{"formula": "(110) intermetallic TaTiRu2 surface", "sg": "#123", "case": "8.8 Å film", "xc": "PBE", "N(E) within ~0.2 eV of EF [states/eV per atom]": 0.726}
{"formula": "TaW", "sg": "Cmm2", "case": "(010) surface, 9.2 Å film", "xc": "PBEsol", "remark": "doubtful", "N(E) within ~0.2 eV of EF [states/eV per atom]": 0.751}
{"formula": "magnesium yttrium carbide MgY2C2", "sg": "#187", "xc": "LDA", "remark": "doubtful", "N(E) within ~0.2 eV of EF [states/eV per atom]": 0.141}
{"formula": "(110) Pd surface", "sg": "#225", "case": "8.4 Å film", "xc": "LDA", "N(E) within ~0.2 eV of EF [states/eV per atom]": 2.469}
{"formula": "(010) ordered Hf0.2Zr0.8N surface", "sg": "#71", "case": "4.5 Å film", "xc": "vdW-DF", "remark": "doubtful", "N(E) within ~0.2 eV of EF [states/eV per atom]": 0.451}
{"formula": "(001) rock-salt NbC surface", "case": "8.9 Å film", "xc": "optB88-vdW", "N(E) within ~0.2 eV of EF [states/eV per atom]": 0.385}
{"formula": "NbSSe", "sg": "#186", "case": "sheet, 2 layers", "xc": "PBE+D3(BJ)", "N(E) within ~0.2 eV of EF [states/eV per atom]": 0.875}
{"formula": "Si2C", "sg": "Fd-3m", "case": "(001) surface, 4.0 Å film", "xc": "PBEsol", "remark": "doubtful", "N(E) within ~0.2 eV of EF [states/eV per atom]": 0.320}